Simulation summary

RPBE run on Mo-site P at the symmetric tilt grain boundary with (114) boundary plane and [1-10] tilt axis in C11b MoSi2, one solute atom per 0.81 nm² (remark: not checked against measurements; the solute relaxes over 1 Å off that site) finished: segregation energy at the most stable site, relative to a substitutional site in bulk MoSi2 (negative = favorable segregation) = -2.45 eV